Calculated properties

an In vacancy near the interface of amorphous Al2O3 on bixbyite In2O3(001), 3.7 Å into the bixbyite In2O3 from interface 1 / hybrid DFT (HSE06) (remark: one site in one model; shallow levels aren't counted) / most stable charge state for E_F at the bixbyite In2O3 VBM: 1 e / energetically favoured charge state with the Fermi level at the CB edge of bixbyite-phase In2O3: -3 e